Q: What does r²SCAN give for an O atom (neighbours In at 2.08 Å (which has 5 O), In at 2.11 Å (5 O), In at 2.18 Å (6 O); 2.24 Å from the defect) at an O vacancy (charge +2; the missing O was bonded to 3 In; nearest metals In at 2.2 Å, In at 2.3 Å, In at 2.5 Å, In at 3.4 Å and In at 3.4 Å) in amorphous In-Ga oxide (In:Ga = 2:1) (remark: not checked against measurements; a learned potential made the glass; without the cell's charged background, about 0.2 eV higher per unit of positive charge; with the core hole its sign may differ)?
A: The O 1s binding energy shift in the initial-state approximation, relative to the O mean in the pristine film is 0.68 eV and the defect-induced initial-state shift in the O 1s binding energy of the same atom is 0.63 eV.

Task: estimate the r²SCAN result for an O atom (bonded to 4 In; to 3 In and 1 Ga without the defect; 3.35 Å from the defect) at an O vacancy (charge 0; the missing O was bonded to 3 In and 1 Ga; nearest metals Ga at 1.5 Å, In at 2.2 Å, In at 2.2 Å, In at 2.8 Å and In at 3.6 Å) in a-In–Ga–Zn–O with cation ratio In:Ga:Zn = 10:1:1 (remark: not checked against measurements; a learned potential made the glass; the structure isn't a minimum in HSE06; includes a lasting rearrangement of the glass; with the core hole its sign may differ).
Answer: O 1s binding energy shift in the initial-state approximation, relative to the O mean in the pristine film -0.06 eV and defect-induced initial-state shift in the O 1s binding energy of the same atom -0.24 eV

Task: estimate the r²SCAN result for an O atom (bonded to 1 Ga and 3 Zn; 3.12 Å from the defect) at an O vacancy (charge +2; the missing O was bonded to 4 Zn; nearest metals Zn at 2.1 Å, Zn at 2.4 Å, Zn at 2.6 Å, Zn at 3.0 Å and Ga at 3.2 Å) in a-Ga-Zn-O (cation ratio Ga:Zn = 1:5) (remark: not checked against measurements; a learned potential made the glass; includes a lasting rearrangement of the glass; without the cell's charged background, about 0.2 eV higher per unit of positive charge; with the core hole its sign may differ).
Answer: O 1s binding energy shift in the initial-state approximation, relative to the O mean in the pristine film 0.51 eV and defect-induced initial-state shift in the O 1s binding energy of the same atom 0.16 eV

Task: estimate the r²SCAN result for an O atom (bonded to 2 In, 1 Ga and 1 Zn; 2.71 Å from the defect) at interstitial H (charge -1; as a hydroxyl; nearest metals Zn at 2.3 Å, In at 2.4 Å, In at 2.5 Å, In at 3.0 Å and In at 3.2 Å) in a-In–Ga–Zn–O with cation ratio In:Ga:Zn = 3:1:1 (remark: not checked against measurements; a learned potential made the glass; it may ionize in a larger cell; metals trap two of the electrons, and in HSE06 such forms are almost never as stable as charge +1; without the cell's charged background, about 0.2 eV higher per unit of positive charge; with the core hole its sign may differ).
Answer: O 1s binding energy shift in the initial-state approximation, relative to the O mean in the pristine film 0.21 eV and defect-induced initial-state shift in the O 1s binding energy of the same atom -0.08 eV